Computed values

DFT (LDA) gives rhombohedral As2Cu3K3 (#166) (+3% biaxial strain in the (0001) plane) an electron band mass of 0.39 m0.
SCAN gives tetragonal Ruddlesden-Popper Sr3Hf2O7 (I4/mmm) (at 6 GPa) an electron band mass of 0.49 m0.
DFT-r2SCAN gives orthorhombic O6Pb2SnZr (#25) an electron band mass of 0.35 m0.
PBE+D3 gives hexagonal Be3Na2S4 (#187) an electron band mass of 0.57 m0.
DFT-PBEsol gives tetragonal AsIn3P2 (#119) (remark: doubtful: the gap is so narrow that the bands may be inverted) an electron band mass of 0.02 m0.
DFT-PBE gives monoclinic GeS8Sb4Sn (#8) an electron band mass of 0.18 m0.
SCAN gives monoclinic AlAs2Ga2Sb (#8) (+1% biaxial strain in the (001) plane) an electron band mass of 0.05 m0.
DFT-PBE predicts that monoclinic Lu2NbO8Ta (#3) (-2.25% uniaxial strain along [100], other dimensions held) has an electron band mass of 5.08 m0.
DFT (LDA) predicts that monoclinic GeN4Sn2 (#11) (+1.8% shear strain between [100] and [010]) has an electron band mass of 0.13 m0.
GLLB-SC predicts that trigonal ordered In0.5Sc0.5N (#156) has an electron band mass of 0.23 m0.
rSCAN gives monoclinic Ge3Si2Sn (#8) (Cm order) (remark: doubtful) an electron band mass of 0.09 m0.
DFT (LDA) predicts that a nanosheet of BiSbSe3 has an electron band mass of 0.10 m0.
DFT-PBEsol predicts that orthorhombic ordered Hf0.25Zr0.75O2 (#25) (+2.25% shear strain between [100] and [010]) has an electron band mass of 0.80 m0.
DFT (LDA) gives tetragonal indium monochloride (#139) an electron band mass of 0.40 m0.
r²SCAN+D3(BJ) gives tetragonal mercury monobromide (#139) an electron band mass of 0.35 m0.
rev-vdW-DF2 predicts that monoclinic ordered W0.5Mo0.5Te2 (#12) (+1.5% uniaxial strain along [010]) (remark: doubtful) has an electron band mass of 0.49 m0.
DFT-PBEsol gives a sheet of In6TeS5 (+0.75% uniaxial strain along a shortest lattice vector) an electron band mass of 0.22 m0.
DFT-PBE predicts that cubic Hf2O6PbSr (#225) has an electron band mass of 0.35 m0.
DFT-PBEsol gives Pb2STe (C2/m) (+1.5% uniaxial strain along [001]) an electron band mass of 0.12 m0.
DFT-r2SCAN predicts that monoclinic sodium zinc orthosilicate (#7) (+1.2% biaxial strain in the (001) plane) has an electron band mass of 0.43 m0.
DFT-r2SCAN predicts that monoclinic CdMg2O8Zn5 (#8) (+1% biaxial strain in the (001) plane, other dimensions held) has an electron band mass of 0.23 m0.
DFT-PBEsol predicts that orthorhombic RuSeTe (#31) has an electron band mass of 0.75 m0.
DFT (LDA) gives tetragonal ordered Ga0.25Al0.75Sb (#115) an electron band mass of 0.14 m0.
WC predicts that trigonal ordered Ti0.5Zr0.5S2 (#156) (remark: doubtful: the gap is so narrow that the bands may be inverted) has an electron band mass of 0.97 m0.